Computed values

monoclinic SnPbYI₇ (Cm, #8) by TASK -> average electron effective mass 0.45 m0
orthorhombic ordered Ba₀.₂₅Sr₀.₇₅S (Cmmm, #65) by AFQMC -> atomisation energy per atom 4.824 eV per atom
orthorhombic ZrTiAu (Imma, #74) by r2SCAN -> density 9.864 g/cm³, average nearest-neighbor distance ⟨d_NN⟩ 2.823 angstrom, unit-cell edge length a 5.263 angstrom, unit-cell parameter b 5.649 angstrom, cell parameter along the c axis 7.611 angstrom, ⟨d⟩ from the Au site to its 12 NNs 2.951 angstrom
monoclinic LaHgHfAs₃ (P2₁/m, #11) by r2SCAN -> density 8.738 g/cm³, average nearest-neighbor distance ⟨d_NN⟩ 2.734 angstrom, unit-cell edge length a 7.849 angstrom, unit-cell parameter b 3.973 angstrom, cell parameter along the c axis 9.325 angstrom, conventional unit-cell parameter β 103.8 degrees